Calculated properties

DFT-PBEsol predicts that an anatase cell of 16 TiO2 units with 1 Mg and 2 Sb occupying Ti positions (most stable configuration found, fully relaxed cell, C2 symmetry, ideal anatase axes with a ≤ b) (remark: not checked against measurements; includes local shifts around the defects) has a mean Ti polar displacement along the a axis of 0.010 Å, a b component of the average Ti polar displacement of 0.010 Å, an average polar displacement of Ti along c of 0.000 Å and an ionic polarization calculated from formal charges of 1.7 μC/cm².
r²SCAN+rVV10 predicts that Sr5Ti4O13 in the Ruddlesden-Popper structure with lanthanum and sodium dopants on strontium sites (2 La and 2 Na in 2 formula units) (minimum-energy arrangement found, unstressed, space group P1, Ruddlesden-Popper parent axes a ≤ b) (remark: not checked against measurements; its symmetry isn't settled; includes local shifts around the defects) has a mean Ti polar displacement along the a axis of 0.001 Å, a b component of the average Ti polar displacement of 0.001 Å, an average polar displacement of Ti along c of 0.003 Å and an ionic polarization calculated from formal charges of 0.4 μC/cm².